## NbCuSn in Pnma, (0 1 0) facet, 7.8 Å slab
PBEsol results
specific surface energy: 1.84 J/m2

## TiTa4Mo5 in P4/mmm, (1 1 0) facet, 9.0 Å slab
r2SCAN results
vacuum work function: 4.68 eV

## ordered GeS0.5Se0.5 in P3m1, antimony on the sulfur site (Sb_S) (site 1 of 3), 1 in every 12 substituted
HSE06 results
remark: doubtful: it includes the strain energy of another functional's geometry
substitution energy: 1.01 eV

## Fe3Co2Ni7 in C2, (0 0 1) facet, 18.1 Å slab
r2SCAN results
mean density of states in a window of roughly ±0.2 eV centred on E_F: 0.604 states/eV per atom
maximum atom-resolved spin moment: 3.148 μ_B

## HfZr3TiN5 in I4mm, sulfur on the nitrogen site (S_N) (next to 4 Hf and 2 Zr), 1 in every 25 substituted
PBEsol results
mean density of states in a window of roughly ±0.4 eV centred on E_F: 0.371 states/eV per atom

## SrMgRh4 in F-43m, copper on the rhodium site (Cu_Rh), 6.25% Cu doping
PBEsol results
mean density of states in a window of roughly ±0.4 eV centred on E_F: 1.021 states/eV per atom

## CaZrF6 in Cmme, Sr substituting for Ca, 1 in 4
HSE06 results
calculated largest gap near E_F: 8.662 eV
calculated gap between the highest occupied and lowest unoccupied levels: 8.662 eV

## Rb3K2AgSb2 in R-3m, neutral rubidium vacancy (V_Rb) (next to 6 K, 2 Rb and 6 Sb), pure-element reservoirs, 32-atom supercell
r2SCAN results
formation energy: 1.08 eV